Simulation summary

1. Ge3LiSr2 in Fmmm, #69, relaxed using the r2SCAN functional, a the shortest axis and c the longest: LAK product ρλ of resistivity and mean free path (constant mean free path, along a) 62.0 ×10⁻¹⁶ Ω m², product ρλ of resistivity and mean free path (constant mean free path, along b) 171 ×10⁻¹⁶ Ω m², product ρλ of resistivity and mean free path (constant mean free path, along c) 102 ×10⁻¹⁶ Ω m², product ρλ of resistivity and mean free path (constant mean free path, from the conductivity's mean over directions) 94.4 ×10⁻¹⁶ Ω m²
2. osbornite (titanium(III) nitride): hybrid DFT (HSE06) (remark: not checked against measurements) product ρλ of resistivity and mean free path (constant mean free path) 5.97 ×10⁻¹⁶ Ω m²